| crystal | symmetry | case | functional | remark | result |
|---|---|---|---|---|---|
| monoclinic calcium yttrium sulfide (Ca$_{2}$Y$_{3}$S$_{6}$) | No. 12 | neutral xenon at an interstitial site, 33-atom host supercell, chemical potentials taken from the elemental phases | r²SCAN | - | energy of formation 3.94 eV |
| cesium hexabromouranate(IV) | Fm-3m | - | r²SCAN | - | largest local spin magnetic moment μ$_{spin}$ 2.136 Bohr magnetons |
| monoclinic Cd$_{3}$Al$_{2}$GaAs$_{3}$Se$_{3}$ | No. 8 | - | r²SCAN | - | B$_{0}$ 62 GPa |
| D022 TaAl$_{3}$ | - | aluminum-site indium (site 2 of 2), sublattice concentration 1/27 | BLYP | - | density of electronic states g(E) within roughly 0.4 eV on either side of the Fermi level 0.184 states/eV per atom |
| CsKPdH2 | I4mm | (110) surface, 6.0 Å film | HSE06 | - | conduction band minimum below the vacuum level 1.19 eV |
| monoclinic Sc$_{8}$Ir$_{2}$Cu$_{3}$AuIn$_{2}$ | No. 6 | - | SevenNet-l3i5 (machine-learned potential) | - | volume 19.1 Å³ per atom |
| monoclinic Bi$_{2}$Sb$_{4}$SeTe$_{8}$ | No. 12 | - | SG4 | doubtful: it includes the strain energy of another functional's geometry | formation enthalpy -0.16 eV per atom |
| hexagonal intermetallic YRh$_{2}$Sn | No. 194 | (10-10) surface, film thickness 7.7 Å | HSE06 | - | calculated energy gap 0.00 eV |